Simulation summary

Task: estimate the PET-OMAD-S+D3(BJ) (machine-learned potential) result for tetragonal Al1 B1 Li2 Se4 (space group #82).
Answer: GH 17.54 GPa, Young's modulus (Voigt–Reuss–Hill average) 47.15 GPa, second-order elastic constant C11 75.30 GPa, second-order elastic constant C12 31.15 GPa, second-order elastic constant C13 46.20 GPa and second-order elastic constant C33 55.81 GPa

Task: estimate the PET-OMAD-S (machine-learned potential) result for hexagonal La2 Rb1 Se4 Tl1 (space group #187).
Answer: GH 12.73 GPa, Young's modulus (Voigt–Reuss–Hill average) 33.87 GPa, second-order elastic constant C11 45.69 GPa, second-order elastic constant C12 29.94 GPa, second-order elastic constant C13 23.93 GPa and second-order elastic constant C33 52.45 GPa